Calculated properties

thortveitite-type scandium pyrogermanate, substitutional Ir on the Ge site (IrGe), 1/6 substitution
functional: HSE06
remark: doubtful: the cell isn't fully relaxed
substitutional energy: 5.4 eV

Sr₄ZnIn (P4/mmm, no. 123), (110) surface plane, 11.2 Å thick film
functional: HSE06
computed bandgap energy: 0.0 eV

ordered In₀.₂Al₀.₈P₀.₂As₀.₈ (Cm, no. 8), substitutional Se on the P site (SeP), 1/5 substitution
functional: LDA
remark: doubtful: it includes the strain energy of another functional's geometry
substitutional energy: 0.6 eV

LaAlGeO₅ (C2/c, no. 15)
functional: r2SCAN
unit-cell parameter a: 6.677 Å
unit cell dimension b: 8.913 Å
c: 6.893 Å

Cu₃Sn (P6₃/mmc, no. 194), (0001) surface plane, 6.4 Å thick film
functional: r2SCAN
mean NN distance: 2.620 Å
slab thickness between the outermost nuclei: 4.797 Å
minimum interatomic distance: 2.574 Å

ordered Mg₀.₄Zn₀.₆S₀.₂Se₀.₈ (R3m, no. 160), (112̄0) surface plane, 8.0 Å thick film
functional: HSE06
surface energy σ: 0.4 J/m^2

Hf₂Ti₄In₂C (I4/mmm, no. 139), neutral interstitial Hf (Hfᵢ), periodic cell with 36 atoms
functional: PBEsol
D(E) averaged from about 0.4 eV below to about 0.4 eV above EF: 0.930 states/eV per atom

Y₃Mg₂Ga (C2/m, no. 12)
functional: SevenNet-l3i5 (machine-learned potential)
bulk modulus B: 48 GPa

In₂GaPAs₂ (Pm, no. 6), neutral P on the As site (PAs) (site 1 of 4), 24-site supercell, all Δμ = 0 relative to the elemental phases
functional: LDA
remark: doubtful: it includes the strain energy of another functional's geometry
ΔEf: 0.0 eV

κ-Co3AlC (Pm-3m), Si substituting for Al, 25% Si
functional: PBEsol
D(E) averaged from about 0.4 eV below to about 0.4 eV above EF: 0.698 states/eV per atom

InAl2B (C2/m)
functional: PBEsol
volume per atom: 17 Å^3/atom

ordered Hg₀.₅Zn₀.₅S (Pna2₁, no. 33), (010) surface plane, 15.9 Å thick film
functional: HSE06
ionisation energy: 6.4 eV

Ca₆HfS₈ (Fm3̄m, no. 225)
functional: r2SCAN
ΔHf: -2.3 eV per atom

LaPd₅Al₂ (I4/mmm, no. 139), (100) surface plane, 8.3 Å thick film
functional: PBEsol
surface energy σ: 1.5 J/m^2

Ca₂PdPtAu₂Al₄ (Amm2, no. 38)
functional: HSE12s+SOC
computed bandgap energy: 0.0 eV

ordered In₀.₅Ga₀.₅S₀.₅Te₀.₅ (P6̄m2, no. 187)
functional: HISS+SOC
computed E_LUMO − E_HOMO: 0.026 eV